DFT results

r²SCAN predicts that orthorhombic Al$_2$CoY (Cmcm, #63) has a longest distance from Al to its first shell of neighbours of 2.763 Å.

r²SCAN gives tetragonal Al$_2$Ga$_2$InSb$_5$ (I$\bar{4}$m2, #119) a volume of 30 Å³/atom.

HSE06 predicts that rhombohedral zinc(II) selenide (ZnSe) (R3m, #160) ((0001) plane strained biaxially by +2%, remaining dimensions unchanged) has a lowest optical phonon at the zone centre (negative if imaginary) of 45.49 cm⁻¹.

rVV10 gives rhombohedral AlScSb$_2$S$_6$ (R3m, #160) (remark: doubtful: the cell is unstable against strain in DFT) an elastic constant C11 of -161.0 GPa, an elastic constant C12 of 299.9 GPa, an elastic constant C13 of 18.42 GPa, an elastic constant C33 of 44.98 GPa and an elastic constant C44 of -3.31 GPa.

HSE06 gives tetragonal In$_5$AuY (P4/mmm, #123) a volume of 25 Å³/atom.

PBEsol gives monoclinic CdLi$_2$GeS$_3$Se (Cm, #8) (remark: doubtful) a hole mass (harmonic mean over directions) of 1.301 m_e.

HSE06 predicts that cubic SnFeRuZr (F$\bar{4}$3m, #216) has a theoretical smallest direct gap of 1.306 eV.

r²SCAN gives SrAu2AgZn2 (P-3m1) a lattice constant a of 4.477 Å, a lattice constant c of 7.154 Å, a density of 9.632 g/cm³ and a mean distance to the nearest neighbour of 2.762 Å.

HSE06 gives hexagonal ZnLuLi (P$\bar{6}$2m, #189) (remark: without LO-TO splitting) a highest zone-center phonon of 393 cm-1.

PBEsol gives K3NbO4 (I4/mmm) a theoretical band gap of 0.8 eV.

r2SCAN+D3(BJ)-ATM+SOC gives trigonal Ga$_2$Ir$_2$YMg (P$\bar{3}$m1, #164) ((0001) biaxial strain, ε = +2%) a theoretical band gap of 0.0 eV.

PET-OMat-S (machine-learned potential) predicts that tetragonal TlAuMg$_4$ (I422, #97) has a lowest optical phonon at the zone centre (negative if imaginary) of 50.30 cm⁻¹.